Computed values

With r2SCAN+rVV10, we obtain for monoclinic (P21/c) Hf0.5Zr0.5O2 with Sc on 12.5% of the cation sites and W on 6.25% of the cation sites (stress-free, one quasi-random Hf13Zr13Sc4W2O64 cell) an effective coordination of W atoms of 6.2, a mean bond distance of W to its bonded neighbours of 1.966 angstrom, an effective coordination of O atoms of 3.3 and a mean bond distance of O to its bonded neighbours of 2.117 angstrom.